{"formula": "α-cristobalite SiO2(101) slab with single (Q3) silanols at a coverage of 4.9 nm⁻²", "case": "surface O atom (bonded to Si, and to In of the adsorbate; 0.4 Å below the adsorbate-free surface's top heavy atom) beside the adsorbed product of the step O-InCl2* + Sb(SiMe3)3 → O-InCl(Sb(SiMe3)2)* + SiMe3Cl (earlier: InCl3 monomer binds at O-H and loses Cl as HCl), adsorbate coverage of 0.61 per nm²", "xc": "r2SCAN+rVV10", "remark": "the product may have lower forms", "bond length O-Si [Å]": 1.59, "bond length O-In (to the adsorbate) [Å]": 2.03}